RPBE predicts that H diffusion along the Σ13 (431)[-111] symmetric tilt grain boundary in bcc Mo (remark: the same calculation in r2SCAN missed its lab check) has a hydrogen interstitial migration energy in the [-111] direction of 0.23 eV and a hydrogen interstitial migration energy in the [2-57] direction of 0.74 eV.
r²SCAN + T-matrix gives Nb on Si's site in 3C-SiC [F-43m] (charge +1) (remark: not checked against measurements; the defect's scattering is probably a little low; a charged defect's resonance can depend on the cell's size) a first (lowest) phonon-scattering resonance frequency, from phase shifts, whether sharp or broad of 5.3 THz.
ωB97X-D3(BJ) gives the gas-phase oxidative addition Ir(C2H4)Cp + Cl2 → Ir(C2H4)CpCl2 an entropy of reaction at 298 K and 1 bar of -157.4 J/(mol K) and a zero-point energy difference (products minus reactants) of 12.3 kJ/mol.
rev-vdW-DF2 predicts that the reaction N2H4* → 2 NH2* on Ru(0001) precovered with 1.3 dmpd per nm² (1.59 nm² cell, dmpd: 2,4-dimethylpentadienyl) (remark: not checked against measurements) has a ΔE_rxn (species adsorbed separately) of -1.74 eV.
RPBE on r²SCAN geometries gives La migration by the vacancy mechanism in OsAl [Pm-3m] (starting from La on Os's site and a vacancy of Os, whose lowest pair has La moved to Al's site) (remark: the same calculation in r2SCAN missed its lab check; an upper bound) an activation energy for diffusion with a frozen-in vacancy concentration of 2.38 eV.
PBEsol on r²SCAN+rVV10 geometries gives a free-standing (010) slab of polar orthorhombic (Pca21) ZrO2 with 6 cation layers (c as the polar axis, adsorbate-free 2×1 supercell of area 54 Å² containing 2 Y_Zr and 1 V_O, dopants in the second cation layer from the surface) (remark: not checked against measurements; the doped film is only metastable) a solution energy with chemical potentials set by bixbyite-type Y2O3 and m-ZrO2 of -0.014 eV per Y and a change in vacuum-level discontinuity on dopant incorporation (surface near the dopants minus remote surface) of 0.28 eV.
HSE06 on r²SCAN geometries predicts that S-doped GaP (F-43m, 6.25% of P sites substituted, 1.5×10²¹ cm⁻³) (periodically repeated neutral dopants, lattice constants fixed at the undoped r2SCAN values, no SOC) (remark: not checked against measurements; the sampled k-points may miss some valleys) has an EF − EC (undoped host with the same number of electrons in jellium) of 0.354 eV.
r²SCAN+rVV10 predicts that the reaction Zn-O + NH3 → Zn-NH2 + H-O of one molecule with one Zn-O bond in amorphous Zn2SiO4 (at one 1.94 Å bond picked as typical, with the attacked Zn bonded to 4 O, and the leaving O to 1 Si and 2 Zn at angles of 106° and 113° to the bond, in the product) (remark: a learned potential made the glass; other bonds change too; the attacked bond doesn't fully break) has a Zn–O distance (attacked atom to leaving atom) of 2.23 angstrom, a distance between the attacked Zn and the N of the molecule of 1.94 angstrom, a distance d(N–H) between the molecule's N and the H being transferred of 3.63 angstrom and an O···H distance (leaving atom to transferred atom) of 0.98 angstrom.
r²SCAN+rVV10 predicts that the reaction O(surface) + 2 HF(g) → 2 F(surface) + H2O(g) on fluorinated TiO2 anatase (001) carrying 4.7 atop F per square nanometre, after each of 0.8 O per square nanometre was replaced by 2 F (1.28 nm² slab cell) (remark: not checked against measurements; a rebuilt layer, which a real surface needn't reach) has a mean ΔE_rxn from zero up to this coverage of -1.57 eV.
r²SCAN on HSE06 geometries gives an O interstitial paired with an O interstitial in hexagonal lanthana (charge -1, spin 1/2, about C1 symmetry, nucleus: La with 7 O at 2.32 to 2.78 Å, 4.81 Å from the atom with the most spin) (remark: this charge is never the stable one; the isotropic part lacks core polarization) an isotropic HFCC for lanthanum-139 of 54.1 MHz and a lanthanum-139 axial hyperfine parameter b (with A∥ = a + 2b) of 8.86 MHz.
r²SCAN gives a Zn atom (bonded to 4 O; 3.64 Å from the defect) at an O vacancy (charge +2; the missing O was bonded to 2 In and 2 Zn; nearest metals Zn at 2.1 Å, In at 2.2 Å, In at 2.3 Å, Zn at 2.4 Å and Zn at 3.2 Å) in amorphous 5:1:6 indium-gallium-zinc oxide (remark: not checked against measurements; a learned potential made the glass; without the cell's charged background, about 0.2 eV higher per unit of positive charge; with the core hole its sign may differ) an initial-state chemical shift of the Zn 1s binding energy from its mean in the defect-free film of 0.05 eV and a Zn 1s binding energy shift in the initial-state approximation, relative to the same atom without the defect of 0.12 eV.
r²SCAN predicts that an O atom (bonded to 1 In and 2 Ga; 2.26 Å from the defect) at interstitial H (charge -1; as a hydroxyl; nearest metals Ga at 2.3 Å, Ga at 2.5 Å, Ga at 2.6 Å, Zn at 2.6 Å and In at 2.6 Å) in amorphous 2:1:2 indium-gallium-zinc oxide (remark: not checked against measurements; a learned potential made the glass; metals trap two of the electrons, and in HSE06 such forms are almost never as stable as charge +1; includes a lasting rearrangement of the glass; without the cell's charged background, about 0.2 eV higher per unit of positive charge; with the core hole its sign may differ) has an initial-state chemical shift of the O 1s binding energy from its mean in the defect-free film of 0.29 eV and an O 1s binding energy shift in the initial-state approximation, relative to the same atom without the defect of -0.25 eV.
harmonic transition-state theory on r²SCAN+rVV10//rev-vdW-DF2 predicts that CH3C(ads) → CH2C(ads) + H(ads) on Al-terminated D023-ZrAl3(110) (remark: the same calculation in rev-vdW-DF2 missed its lab check on barriers) has a 200 °C forward rate constant, log10(k/s⁻¹) of 6.4, a 300 °C forward rate constant, log10(k/s⁻¹) of 7.4, a 400 °C forward rate constant, log10(k/s⁻¹) of 8.1 and a log10(k_rev/s⁻¹) at 300 °C, per site at unit coverages of 7.8.
RPBE//r²SCAN+rVV10 predicts that the reaction O-H* + MoO2Cl2 → O-MoO2Cl* + HCl (first ligand exchange) on hydroxylated m-HfO2(-111) (2.3 terminal OH, 2.3 bridging OH and 2.3 H2O nm⁻²) (A_cell = 1.31 nm²) (remark: r2SCAN+rVV10 missed its lab check on barriers; other bonds change too; the saddle covers only part of the step) has an E(TS) − E(adsorbed reactants) of 0.40 eV, a relative energy of the TS (separated reactants = 0) of 0.32 eV, a reverse energy barrier starting from an intermediate of 0.58 eV and an overall energy barrier including desorption (largest rise from any state to a subsequent one) of 0.40 eV.
r²SCAN gives an O atom (bonded to 3 In at 2.04 to 2.21 Å) in amorphous In-Ga oxide (In:Ga = 3:1) (defect-free, quenched sample 8) (remark: such values missed their lab check; a learned potential made the glass) a ¹⁷O quadrupolar coupling constant C_Q of 5.12 MHz and a η (EFG) of 0.49.
one-shot HSE06 on r²SCAN+rVV10 orbitals and geometries predicts that a free-standing (111) slab of polar orthorhombic (Pca21) ZrO2 with 6 cation layers (polar axis c, with 1 × (OH⁻ added on the positive face and H⁺ added on the negative face), doped with 1 Ge for Zr per 46 Å² cell, dopants in the outermost cation layer at the polarization's negative face) (remark: not checked against measurements; includes a lasting rearrangement of the host; sensitive to the arrangement of H; the k-mesh can miss a band edge) has an ionization energy at the positive polar face of 7.29 eV, an IE of the P⁻ face of 7.06 eV, an electron affinity (positive polarization face) of 2.20 eV, a P− surface electron affinity of 1.97 eV and a computed VBM–CBM gap (counting any surface states) of 5.09 eV.